r²SCAN predicts that Cl substituting for S in BaLa2S4 (I-42d) (1 in 16) has a computed widest gap in the density of states around EF of 2.484 eV and a computed highest occupied to lowest unoccupied eigenvalue gap of 0.000 eV. OFR2 predicts that TaMo2 (Fd-3m, No. 227) has a density of states within about 0.4 eV of the Fermi energy of 0.957 states/eV per atom. HSE predicts that MnGa6 (Cmcm, No. 63) has a density of states within about 0.4 eV of the Fermi energy of 0.209 states/eV per atom. r²SCAN gives Au10ZnAgSb2 (I4/mmm, No. 139) a V/N of 19.5 Å^3/atom. r2SCAN+rVV10 predicts that a (110)-oriented surface of Ni3B (I-4, No. 82) (11.8 Å thick) has a work function of 5.06 eV. HSE predicts that Cr substituting for V in Zr2VAuN (P4/mmm) (25% Cr) has a density of states within about 0.4 eV of the Fermi energy of 0.326 states/eV per atom, a spin polarization P close to the Fermi level of 12.83 %, a total spin magnetic moment of the cell of 9.842 μB and a largest local magnetic moment (spin contribution) of 2.898 μB. r2SCAN+SOC gives La4Pd2Sn5 (C2/m, No. 12) a density of states within about 0.4 eV of the Fermi energy of 0.470 states/eV per atom. r²SCAN gives ZrTi3W2Si4 (Amm2) a compression modulus of 187 GPa. HSE predicts that SrV2O6 (C2/m, No. 12) (remark: doubtful: it includes the strain energy of another functional's geometry) has an enthalpy of formation of -2.67 eV per atom. SG4 gives the (100) surface of SrCu2SiS4 (I-42m) (15.3 Å film) an EA of 3.32 eV. r²SCAN predicts that Hf2Ti3Ge4 (P2_1/c, No. 14) has a minimum atomic pair distance r_min of 2.526 Å. r²SCAN gives an As-for-Te substitution (As_{Te}) in Ag2SnSe2Te (Cm, No. 8) (1-in-6 replacement) a lattice parameter a of 7.556 Å, a b of 12.85 Å, a cell parameter along the c axis of 7.232 Å, an average distance from the dopant site to its 4 nearest neighbors of 2.595 Å and a relative variation of the volume per atom of -1.708 %.